Calculated properties

* ordered InAs0.125P0.25Sb0.625 [Cm, no. 8]: HSE (remark: doubtful: it includes the strain energy of another functional's geometry) energy of mixing from In8P3Sb5 and In8As3Sb5 in the Cm structure 0.293 meV/atom